DFT results

- an intermediate of the gas-phase reaction RuCp2 + Si(OH)3(Si(OH)3) → Ru(Si(OH)3)Cp + Si(OH)3(cyclo[CHCHCHCHCH]), singlet, whose only reacting bonds are the old Ru-C and the new Ru-Si; second reactant: a molecular model of an oxygen vacancy, which is an Si-Si bond; surface modeled: silica: ωB97X-D3(BJ) ΔS(298 K, 1 bar) relative to separated reactants -195.1 J/(mol K), r_Ru–Si (extra reactant–reactant bond) 2.34 Å, Mayer bond order of the extra ruthenium–silicon bond connecting the two reactant fragments 0.86, Hirshfeld fragment charge (first reactant) 0.32 e